Simulation summary

Zn2CdGa2GeO8 (Cm) (-1% uniaxial strain along [010]) was studied in WC (remark: doubtful), where its directional harmonic mean hole mass ⟨1/m<sub>h</sub>*⟩⁻¹ equals 2.279 m₀.
Within PBE+D3(BJ), a sheet of CdMgCl4 (+0.8% biaxial strain in its plane) is found to have an IP of 7.9 eV.
Ga<sub>2</sub>AlPAs<sub>2</sub> (Imm2) was studied in DFT (PBE), where its directional harmonic mean hole mass ⟨1/m<sub>h</sub>*⟩⁻¹ equals 0.168 m₀, its Voigt–Reuss–Hill shear modulus equals 43.28 GPa, its Young's modulus (Voigt–Reuss–Hill average) equals 107.2 GPa, its polycrystalline Poisson's ratio ν (Hill average) equals 0.238 and its Vickers hardness (empirical model) equals 6.535 GPa.
CrNbCSi (R3m) (+2% biaxial (0001) strain at constant perpendicular cell length) was studied in DFT (PBEsol), where its net spin moment equals 0.2 μB/atom.
TiNbO4 (I-4m2) (+4.5% uniaxial strain along [001], other dimensions held) was studied in MACE-MPA-0 (machine-learned potential), where its strain-induced change in total energy equals 11.57 meV per atom and its uniaxial stress (tension positive) equals 6.255 GPa.
Si<sub>6</sub>Ge<sub>5</sub>Sn (P3m1) was studied in PET-OMat-S (machine-learned potential), where its mean atomic volume equals 23 Å^3/atom.
Within DFT (PBE), Si<sub>2</sub>CrMo<sub>2</sub>N<sub>5</sub> (R3m) (remark: not the ground state) is found to have a net spin moment of 0.0 μB/atom.
mercury thiogallate (I-4) (lattice parameters set to HgGa<sub>2</sub>Se<sub>4</sub> values) was studied in DFT (r2SCAN), where its calculated E<sub>g</sub>^dir equals 1.595 eV. In the lab, unstrained HgGa2S4 (I-4) shows a smallest direct gap of 2.84 eV.